Computed values

compound; space group; case; theory; remark; result
Ag1 Cu1; Pm-3m, cubic; -; optB88-vdW; -; ΔHf 0.1 eV per atom
Mg2ScGa3O8; Cm; +1.5% biaxial strain in the (001) plane; r²SCAN; doubtful; orientationally averaged effective hole mass (harmonic average) 1.183 m₀
niobium disulfide; -; 2D form, +2% in-plane biaxial strain; PET-OMat-S (machine-learned potential); without LO-TO splitting; highest-frequency Γ mode without LO–TO splitting 354 1/cm
ordered Ta0.5Nb0.5Ru3; P4/mmm, tetragonal; -1.5% uniaxial strain parallel to [100]; PET-OMat-S (machine-learned potential); -; average volume per atom 15 Å^3/atom
Co1 Ni1 Si4; P4/mmm, tetragonal; +1.5% (001) biaxial strain; CHGNet 0.3.0 (machine-learned potential); -; average volume per atom 13 Å^3/atom
ordered HgS0.5Se0.5; P3m1, trigonal; -1.5% (0001) biaxial strain; PBE; without LO-TO splitting; highest-frequency Γ mode without LO–TO splitting 233 1/cm
VNbO4; P-4m2; on the lattice of LuNbO4; HSE03; -; largest on-site spin moment 1.556 Bohr magnetons
Ag1 Cu1 N1; P-6m2, hexagonal; -; PBE+D2; doubtful: it includes the strain energy of another functional's geometry; relative energy E_rel (reference: P63/mmc structure) -169.2 meV per atom
S1 Te1 W1; R3m, rhombohedral; external pressure of 2 GPa; TASK; -; orientationally averaged effective hole mass (harmonic average) 0.645 m₀
As1 Co1 Rh1; Pnma, orthorhombic; +2.4% uniaxial strain parallel to [010]; PBE; -; magnetic moment per atom 0.1 μ_B/atom
TiW2MoS8; P3m1; +1.5% uniaxial strain along [11-20]; optB88-vdW; -; average volume per atom 19 Å^3/atom
B2 ZrCu; -; -; r²SCAN; -; average volume per atom 17 Å^3/atom
Ag3 Ni1; P4/mmm, tetragonal; uniaxially strained by -1.5% along [110], zero transverse strain; LAK; -; average vF 6.183 10⁵ m/s
ordered Ga0.5Al0.5As0.25Sb0.75; R3m, rhombohedral; -1.5% uniaxial strain parallel to [0001]; r²SCAN; -; average electron effective mass 0.17 m₀
ordered Sc0.25In0.5Ga0.25N; Cm, monoclinic; external pressure of 2.5 GPa; revTPSS; -; average electron effective mass 0.12 m₀
C6 Ta5 Ti1; C2/m, monoclinic; -; r²SCAN; -; "unit-cell edge length a 16.33 Å; lattice constant b 3.149 Å; length of lattice vector c 5.444 Å; ρ_calc 12.89 g/cc; mean nearest-neighbor separation 2.212 Å; conventional-cell β 109.5 °"